Computed values

compound & symmetry & system & functional & remark & result \\
\hline
triclinic Ta$_2$Sn$_3$SSe$_9$ & P1 & neutral vacancy on the Se sublattice (site 1 of 9), relative to the pure elements, supercell of 30 atoms & PET-MAD-S 1.6+D3(BJ) (machine-learned potential) & - & defect formation energy 2.20 eV \\
triclinic K$_3$ReC$_4$N$_4$O$_2$ & P-1 & neutral N-on-C antisite (site 1 of 2), supercell size: 28 atoms & HSE06 & doubtful: the result may have an error that comes from the set-up or the analysis & largest spin moment on one atom 0.145 μB \\
monoclinic InGa$_2$Al$_2$Sb$_5$ & Cm & - & PBEsol & - & longitudinal speed of sound in a polycrystal 4.152 km/s; transverse speed of sound in a polycrystal 2.343 km/s; elastic Debye temperature 250.0 K \\
SiO2 & P212121 & Pt substituting for Si (site 1 of 2), 12.5% Pt & LDA & - & net spin moment of the cell 2 μB; largest spin moment on one atom 0.641 μB \\
tetragonal K$_2$NaIrCl$_6$ & I4/m & neutral H interstitial defect, supercell size: 30 atoms & optB88-vdW & - & net spin moment of the cell 1 μB; largest spin moment on one atom 0.480 μB \\
rhombohedral ordered Sn$_{0.5}$Ge$_{1.5}$O$_3$ & R3 & - & r²SCAN+rVV10 & - & onset of strong absorption (10 per μm) 3.675 eV; reflectance at 589 nm 13.52 %; refractive index at 589 nm 2.163; extinction coefficient at 589 nm 0.000; refractive index at 193 nm 1.833; extinction coefficient at 193 nm 0.840 \\
monoclinic ZrTaSnSe$_6$ & Cm & - & TM & - & density of states within about 0.2 eV of the Fermi level 0.250 states/eV per atom \\
cubic Ti$_3$Ru(110) surface & Fm-3m & thickness t = 6.6 Å & PBEsol & - & net moment 0.18 μB/atom \\
rhombohedral MgAg$_4$Al$_2$(0001) surface & R-3m & thickness t = 13.9 Å & r2SCAN & - & surface energy 0.76 J/m2 \\
monoclinic InMoO$_4$F & C2/m & P-for-O substitution (site 3 of 3), 1 out of 16 & r²SCAN+rVV10 & - & net spin moment of the cell 1 μB; largest spin moment on one atom 0.445 μB \\
orthorhombic CaV$_2$O$_5$ & Pmmn & - & PBEsol+DMFT & not the ground state & largest lasting moment of a d shell in the paramagnet 1.000 μB; largest instantaneous moment of a d shell 1.579 μB \\
orthorhombic InGa$_5$P$_4$As$_2$ & C222 & Sn-for-Ga substitution (site 1 of 3), 1 out of 10 & r2SCAN & - & lattice constant a 5.687 Å; lattice constant b 16.80 Å; lattice constant c 5.669 Å; mean distance from the doped site to its 4 nearest neighbours 2.609 Å; change in volume per atom 2.941 % \\